Computed values

formula; space group; system; functional; remark; result; experimental value
tetragonal HgZnCrO₄; P4₃22; -; PBE+U; -; "a 6.260 Å; lattice constant c 8.873 Å"; -
As2O3; -; sheet; PBEsol+D3(BJ); doubtful: it includes the strain energy of another functional's geometry; formation energy -1.06 eV/atom; -
tetragonal Cs₂PdI₆; I4/mmm; +0.5% isotropic strain within the (001) plane; HSE06@PBE; -; calculated minimum vertical band gap 1.276 eV; -
trigonal Mg₃H₄Se₅; P3̄m1; -; PET-OMat-S+D3(BJ) (machine-learned potential); -; atomic volume 17.9 Å^3/atom; -
trigonal GaAl₂B₃P₆; P3m1; -; MACE-MPA-0 (machine-learned potential); -; formation energy -0.18 eV/atom; -
Fe2PtNi; Cmmm; -; DFT (PBEsol); -; atomic volume 12.3 Å^3/atom; -
hexagonal NiMn; P6̄m2; -; DFT (PBEsol); doubtful; "density of states within about 0.2 eV of the Fermi energy 1.521 states/eV per atom; average band velocity magnitude at E_F 2.713 10⁵ m/s"; -
orthorhombic NaZnHBr₂; Pmmm; at a pressure of 5 GPa; HSE06@PBE; -; calculated minimum vertical band gap 3.504 eV; -
orthorhombic IrMoO₅; Amm2; +2.4% isotropic strain within the (001) plane; DFT (PBEsol); -; "density of states within about 0.2 eV of the Fermi energy 0.303 states/eV per atom; strain energy 23.33 meV atom⁻¹; mean in-plane stress (negative in compression) 12.01 GPa"; -
ZrTiSe₂Te₂; -; atomically thin sheet, under an in-plane biaxial strain of +3%; DFT (PBE); -; average in-plane stress σ_2D (+ tensile, − compressive) 1.837 N/m; -
Ga3Al2As5; R3m; -; DFT (PBE); -; atomic volume 23.6 Å^3/atom; -
α-quartz silicon(IV) oxide; -; at a pressure of 6 GPa; DFT (PBEsol); -; electron effective mass 0.47 m₀; SiO2 (amorphous): electron mass = 0.5 m_e (film, tunnelling effective mass, thermally grown thin oxide, Fowler-Nordheim tunnelling)
orthorhombic Nb₃VCN₃; Pmm2; +2% [010] uniaxial strain; DFT (PBE); -; "maximum distance from Nb to its first-shell neighbors 2.259 Å; avg. transverse strain ε_T -0.386 %"; -
Heusler Cu₂CoSn; -; at a pressure of 8 GPa; r2SCAN meta-GGA; doubtful: the run may have ended in a false, metastable or unconverged electronic or spin state; total magnetic moment per atom 0.35 Bohr magnetons per atom; -
tetragonal TiCoCu₂; P4mm; -; EAM (force field); doubtful: it relaxed to a cell whose proportions differ from the given one's by over 8%; atomic volume 13.2 Å^3/atom; -
hexagonal boron nitride; -; +2.4% biaxial strain in (0001), no Poisson relaxation; r2SCANh; -; calculated energy gap 4.64 eV; unstrained BN (hexagonal, P63/mmc): band gap = 6.4 eV (approximate)